crystal	system	theory	nuclear quadrupole coupling constant (NQCC) of gallium-69 [MHz]	EFG asymmetry parameter η	∫(ρ↑ − ρ↓) dV over the atom's Voronoi cell [electrons]	s contribution to the site's PAW-sphere spin magnetisation [electrons]	p-orbital spin population in the atom's PAW sphere [electrons]	d-projected spin magnetization within the atom's PAW sphere [electrons]
GaN (gallium nitride)	Fe–Sn defect pair ($\mathrm{Fe_{Ga}}$–$\mathrm{Sn_{Ga}}$), charge 0, spin 2, about Cs symmetry, nucleus: Ga with 4 N at 1.92 to 1.96 Å, 3.26 Å from the atom with the most spin, mean of 2 alike	hybrid DFT (HSE06)	6.32	0.54	0.004	0.001	0.002	0.001